Calculated properties

crystal; space group; functional; result
hexagonal AgAuGa2O4; P-6m2, no. 187; r²SCAN; "average second-order on-site IFC of Ag atoms 141 N/m; average second-order on-site IFC of Au atoms 178 N/m; average second-order on-site IFC of Ga atoms 264 N/m; average second-order on-site IFC of O atoms 223 N/m"
BaMg5Bi4; P-3m1; r2SCAN+rVV10; "average second-order on-site IFC of Ba atoms 59 N/m; average second-order on-site IFC of Mg atoms 54 N/m; average second-order on-site IFC of Bi atoms 80 N/m"